Calculated properties

According to a mean-field microkinetic model on r2SCAN+rVV10//rev-vdW-DF2 (worse than guessing on published processes), Ir on Ir(211) by thermal ALD, Ir(C5H5)(C4H6) pulse, then O₃ pulse, then H₂ pulse (doses: 10 Pa for 2 s then 100 Pa for 10 s then 100 Pa for 10 s, with 5 s purges) (remark: this model missed its lab check; every site acts as a step edge in the model; the precursor already loosens a ligand as it lands; the model has no sink for the precursor's carbon, so any that stays limits growth; no growth of Ir; that may be false, as this functional puts deposition too far uphill; not yet steady) has a net Ir growth per cycle (200 °C) of 0.033 atoms/nm².